According to r2SCAN meta-GGA, the cubic pyrochlore Sc2Ge2O7(1 1 1) surface (remark: may be polar) has a surface energy of 1.94 J/m2. According to r2SCAN+rVV10, In4Ga4(TeO6)3(AsO4)2 [#148] has a volume of 11.2 Å³/atom. According to r2SCAN meta-GGA, the PtAg2(0 1 0) surface [#63] (slab: large) has an adsorption energy of O by r2SCAN of 1.66 eV, an adsorption energy of OH by r2SCAN of 0.87 eV and an adsorption energy of O less that of OH by r2SCAN of 0.79 eV. At the HSE06 with spin-orbit coupling where it matters, at 300 K level, AgAl3AsPS2 [Pmc21] (carriers: holes) shows a density-of-states mass of the holes in HSE06 of 0.97 mₑ. At the r2SCAN+rVV10 level, the (221) surface of NaLi5MgTe4 [C2/c] (against: InP) shows a semilocal ionisation energy of 4.82 eV and a semilocal electron affinity of 1.83 eV. According to HSE06 without dispersion (on r2SCAN+rVV10's structures), BiCo3C9O9 [P63mc] (scheme: MBD-FI, parts: molecules) has a lattice energy in HSE06 without a dispersion term of -17.8 kJ/mol. According to r2SCAN+rVV10, LiLaTe2 [#156] has a computed band gap of 2.00 eV. According to r2SCAN meta-GGA, Y3NiTe2 [#12] has a bulk modulus of 61 GPa.